According to DFT-HSE06, WAs2 in No. 12 (r2SCAN structure, axes b < c < a) has a Fermi velocity averaged over the Fermi surface of 4.95 ×10⁵ m/s.
At the r2SCAN+rVV10 level, hydroxylated wurtzite ZnO(0001) (5.6 bridging OH per nm²) with adsorbed CH4 (coverage 0.92 per nm², intact) (remark: not checked against measurements; the slab has an unscreened polarization field) shows an adsorption energy, defined as E(adsorbate/surface) − E(surface) − E(free adsorbate) of -0.24 eV.
At the ωB97M-V without VV10//ωB97X-D3(BJ) level, gaseous MoO2Cl2(SMe2) (name: dichloro(dimethyl sulfide)dioxomolybdenum) shows a μ of 5.80 D.
According to rev-vdW-DF2, a layer of I adatoms on the Si-terminated HfSi(210) surface (b < c < a setting) (1.07 nm² cell) has a work function Φ at 0.9 nm⁻² of 4.90 eV, an average Bader charge per adsorbate at a coverage of 0.9 nm⁻² of -0.52 e, a work function Φ at 1.9 nm⁻² of 5.19 eV, an average Bader charge per adsorbate at a coverage of 1.9 nm⁻² of -0.48 e, a work function Φ at 2.8 nm⁻² of 4.74 eV and an average Bader charge per adsorbate at a coverage of 2.8 nm⁻² of -0.50 e.
At the DFT-r2SCAN level, a substitutional Pt impurity at the Sn site in rutile SnO2 (neutral) shows an off-center displacement of Pt of 0.00 Å.
At the ωB97M-V/SMD//B3LYP-D4 level, the first intermediate in the aqueous cleavage of the Si-O bond of Si(NH2)(OH)2-OSiH3 (a cluster model of silicon oxynitride) by HF2⁻ (3 further explicit waters, etchant at 1 mol/L, associative path; at this point: adduct) shows a WBI of the Si–O bond to the leaving group of 0.66, an IAO net charge q(Si) of the central atom of 1.89 e, an IAO charge on the leaving O of -1.03 e and a Si–F Wiberg index for the newly created bond of 0.50.
According to ωB97M-V/SMD//B3LYP-D4, the third intermediate in the aqueous cleavage of the Si-N bond of SiH(NH2)2-NHSiH3 (a cluster model of hydrogen-rich nitride or polysilazane) by HF (3 further explicit waters, etchant at 1 mol/L, associative path; at this point: adduct) has a WBI of the Si–N bond to the leaving group of 0.61, an IAO net charge q(Si) of the central atom of 1.56 e and an IAO charge on the leaving N of -1.17 e.
According to rev-vdW-DF2, CH3N(C)CH2 adsorbed on W(110) has a nearest-neighbour C_ads–W_surf distance of 2.08 Å, a nearest-neighbour N_ads–W_surf distance of 2.23 Å, a length of the longest C-N bond within the adsorbed species of 1.49 Å and a length of the longest C-H bond within the adsorbed species of 1.11 Å.